Calculated properties

| crystal | system | method | remark | nuclear quadrupole coupling constant C_Q of ⁷¹Ga [MHz] |
|---|---|---|---|---|
| a-InGaZnO4 | Ga atom (bonded to 5 O at 1.84 to 2.16 Å), quenched, defect-free, sample ID 6 | r2SCAN with semicore states | such values missed their lab check; a learned potential made the glass | -25.3 |